| Compound | Space group | Case | Functional | Remark | Result |
|---|---|---|---|---|---|
| SrTe2 | Pa-3 | - | PET-OMat-S+D3(BJ) (machine-learned potential) | - | G_H 4.22 GPa; polycrystalline Young's modulus (Hill) 12.01 GPa; c11 34.36 GPa; c12 21.77 GPa; c44 3.21 GPa; Poisson's ratio (Hill) 0.423 |
| NbMoN2 | P-3m1 | -3% biaxial strain in the (0001) plane | DFT (PBEsol) | - | unit-cell edge length a 2.841 Å; c-axis lattice parameter 11.16 Å; density 9.231 g/cm^3; mean nearest-neighbour (NN) spacing 2.136 Å; d_min(Mo–first shell) 2.111 Å; maximum distance from Mo to its first-shell neighbors 2.156 Å |
| MgZn3O4 | P3m1 | -1.2% biaxial strain in the (0001) plane | PBE+D3(BJ) | - | hole conductivity effective mass (directional harmonic mean) 0.697 mₑ |
| Nb (niobium) | Im-3m | - | DFT (PBE) | - | average DOS within approximately ±0.2 eV of the Fermi level 1.548 states/eV per atom; average electron speed at the Fermi level 5.508 10⁵ m/s |
| TaNiGe2 | I4/mmm | - | DFT (PBEsol) | - | average DOS within approximately ±0.2 eV of the Fermi level 0.838 states/eV per atom; average electron speed at the Fermi level 2.736 10⁵ m/s |
| AgAu2Ga | F-43m | - | DFT (PBEsol) | - | average volume per atom 16.7 Å³ per atom |
| Gd3PtAu2In | Pnma | - | PBE+U | - | enthalpy of formation -0.87 eV/atom |
| Ni4Cu5Sn3 | P3m1 | - | DFT (PBEsol) | - | average DOS within approximately ±0.4 eV of the Fermi level 0.436 states/eV per atom |
| Y2PbTiO6 | R32 | - | optB88-vdW | without LO-TO splitting | top zone-centre optical mode 670 cm⁻¹ |
| Ni4B3 | C2/c | -1% biaxial strain in the (100) plane | vdW-DF-C09 | - | average DOS within approximately ±0.4 eV of the Fermi level 0.431 states/eV per atom; strain energy E_s 2.201 meV/atom; average of the two in-plane principal stresses (tension taken as positive) -4.564 GPa |
| GeSiO4 | I-4 | -0.75% biaxial strain in the (110) plane | DFT (PBE) | - | strain energy E_s 0.515 meV/atom; average of the two in-plane principal stresses (tension taken as positive) -0.534 GPa |
| Sr2ZnWO6 (strontium zinc tungstate) | P2_1/c | -0.75% uniaxial strain along [010] | PET-MAD-S 1.6 (machine-learned potential) | - | strain energy E_s 0.402 meV/atom; longitudinal stress in uniaxial tension (+) or compression (−) -1.351 GPa |
| ZrTiSn2Te8 | - | nanosheet | DFT (PBEsol) | - | mean nearest-neighbour (NN) spacing 2.807 Å; geometric thickness (center to center of the outermost atoms) 3.592 Å; unit-cell edge length a 6.808 Å; unit-cell edge length b 7.974 Å; mean distance between the tellurium site and the 3 closest atoms 2.888 Å |
| Y3NiAlS7 | P6_3 | spins ferromagnetic | DFT (LDA) | - | total magnetic moment per atom 0.17 μ_B/atom |
| NbWCo4 | F-43m | -1.5% uniaxial strain along [001] | DFT (PBEsol) | - | average volume per atom 11.8 Å³ per atom |
| HgBe3S2Se2 | P3m1 | - | DFT (PBEsol) | - | Debye temperature Θ_D from the average sound velocity 351.0 K |